Calculated properties

With RPBE//r²SCAN+rVV10, we obtain for the reaction O-Ti(OiPr)3* → O-TiH(OiPr)2* + Me2C=O (β-hydride elimination; following O-H* + Ti(OiPr)4 → O-Ti(OiPr)3* + iPrOH; the grafted Ti is bonded to one O and one OH of the surface) on hydroxylated anatase TiO2(001) with 4.7 terminal OH/nm² (1.28 nm² simulation cell) (remark: not checked against measurements; the path ends above the lowest product, and the step's own rise may be far lower; the saddle may be that of another motion) an overall activation energy, largest rise from any state to a later one, with desorption included of 2.41 eV.